We ran PBEsol+U on Sn2ZrTiO6 (R3m, #160) and found that its theoretical lowest direct bandgap is 2.324 eV.
We ran LAK on LaScAl2O6 (R32, #155) (at 7.5 GPa) and found that its theoretical lowest direct bandgap is 4.505 eV.
We ran HSE06@PBE on GeHf5N8 (F-43m, #216) and found that its theoretical lowest direct bandgap is 1.841 eV.
When an isolated sheet of CoNbS4 (+1.5% uniaxial strain along a shortest lattice vector) is calculated with PBE (remark: doubtful: the gap is so narrow that the bands may be crossed or inverted), the theoretical lowest direct bandgap is 0.082 eV.